crystal; space group; method; net magnetic moment μ [μB per atom]
tetragonal Fe₆Co₂C; I4/mmm; r2SCAN; 2.16
tetragonal Fr₂KYCl₆; I4/m; r²SCAN+rVV10; 0.00
Cr2VSe3; P63/mcm; r2SCAN; 0.00
tetragonal RbMg₂PS; I4mm; r2SCAN; 0.00
monoclinic ordered Mg₁.₅Cd₁.₅Bi₂; Pm; r2SCAN; 0.00
Rb2K2OF2; Cmmm; r2SCAN; 0.00
monoclinic RuP₄H₄; C2/m; r2SCAN; 0.00
NaMg6Zn6; P6/mmm; r2SCAN; 0.00